Compound, Theory, Remark, "Permeation barrier across the sheet, referenced to the landing site [eV]"
one Hf atom on free-standing monolayer 1H-MoS2 with Nb in place of one Mo, HSE06+rVV10 on r2SCAN+rVV10 geometries, not checked against measurements; a trap on the path costs more to leave; assumes that the spin changes freely, 2.21
isolated Na atom on a suspended pristine 1H-MoSe2 monolayer, rev-vdW-DF2 on r2SCAN+rVV10 geometries, not checked against measurements, 5.63